Calculated properties

- Pca2₁ Hf$_{0.5}$Zr$_{0.5}$O$_2$ with Y on 3.12% and P on 3.12% of the cation sites, stress-free, one quasi-random Hf15Zr15YPO64 cell: r2SCAN (remark: not checked against measurements) B$_H$ 197 GPa, polycrystalline shear modulus in the Hill approximation 98 GPa
- polar orthorhombic (Pca21) Hf$_{0.25}$Zr$_{0.75}$O$_2$ with Sc on 12.5% of the cation sites and compensating vacancies on 3.12% of the O sites, stress-free, one quasi-random Zr21Hf7Sc4O62 cell: r2SCAN (remark: not checked against measurements) B$_H$ 198 GPa, polycrystalline shear modulus in the Hill approximation 85 GPa
- tetragonal (P42/nmc) Hf0.5Zr0.5O2 with Tm on 6.25% of the cation sites and compensating vacancies on 1.56% of the O sites, stress-free, one quasi-random Hf15Zr15Tm2O63 cell: r²SCAN+rVV10 (remark: not checked against measurements) B$_H$ 200 GPa, polycrystalline shear modulus in the Hill approximation 73 GPa
- tetragonal (P42/nmc) HfO2 with Al on 6.25% of the cation sites, Gd on 6.25% of the cation sites and compensating vacancies on 3.12% of the O sites, stress-free, one quasi-random Hf28Al2Gd2O62 cell: r²SCAN+rVV10 (remark: not checked against measurements; the tetragonal cell is distorted, and is tetragonal only on average) B$_H$ 218 GPa, polycrystalline shear modulus in the Hill approximation 79 GPa
- tetragonal polymorph of HfO$_2$ (P42/nmc) with 6.25% of its cation sites taken by Al and 3.12% by W, stress-free, one quasi-random Hf29Al2WO64 cell: r²SCAN+rVV10 (remark: not checked against measurements; the tetragonal cell is distorted, and is tetragonal only on average) B$_H$ 173 GPa, polycrystalline shear modulus in the Hill approximation 64 GPa
- P21/c Hf$_{0.5}$Zr$_{0.5}$O$_2$ co-doped with 3.12% Sc on the cation sublattice and 1.56% H on the anion sublattice, stress-free, one quasi-random Zr16Hf15ScO63H cell: r²SCAN+rVV10 (remark: not checked against measurements) B$_H$ 185 GPa, polycrystalline shear modulus in the Hill approximation 97 GPa